Task: estimate the r2SCAN+rVV10 result for the Si→Mn substitution at the coincident-site-lattice interface of C54 TiSi2(001) and two-layer graphene (substituting on the most open Si site, one solute atom per 0.59 nm², matched at 1:4 surface cells, rotated by 0.1°, graphene strained by -2.8% and -3.4%, with a the shortest axis and c the longest) (remark: not checked against measurements; an idealized interface, with no sites tried inside the graphene).
Answer: E_seg relative to a substitutional site in bulk TiSi2 (negative if bound) -0.97 eV

Task: estimate the r2SCAN result for Zn_Ti at the (131) twin boundary in C54 TiSi2 (one solute per 0.73 nm² of boundary, lattice parameters ordered a < b < c) (remark: not checked against measurements).
Answer: ΔE_seg for the lowest-energy segregation site, bulk TiSi2 substitutional reference (negative = attractive) -0.67 eV

Task: estimate the r2SCAN result for W substituting for Ti at the coincidence interface of C54 TiSi2(001) with Ru(0001) (substituting on the most open Ti site, one solute atom per 0.79 nm², matched at 1:3 surface cells, rotated by 29.9°, Ru strained by 2% and 1.4%, with a the shortest axis and c the longest) (remark: not checked against measurements; an idealized interface, with no sites tried inside the Ru).
Answer: E_seg relative to a substitutional site in bulk TiSi2 (negative if bound) 0.10 eV

Q: What does r2SCAN give for substitutional Cl on a Si site at the C54 TiSi2(001)/N-terminated TiN(111) coincidence interface (solute coverage of one atom per 1.38 nm², surface unit cells matched 7:19, relative rotation 4.2°, -3.1% and -3.6% strain on TiN, a < b < c setting) (remark: not checked against measurements; an idealized interface, with no sites tried inside the TiN; may depend strongly on the coverage)?
A: The ΔE_seg for the lowest-energy segregation site, bulk TiSi2 substitutional reference (negative = attractive) is -1.96 eV.